Calculated properties

Calculations on a vacant As site close to the coherent, pseudomorphic In0.5Ga0.5As/InP(001) interface (d_int = 3.7 Å in In0.5Ga0.5As (interface #1), 1NN shell: 2 Ga, 2 In) with HSE (remark: one site in one model; this method missed its lab check) yield a 115In isotropic hyperfine interaction at the main spin-bearing atom, charge state +2 of 522.7 MHz.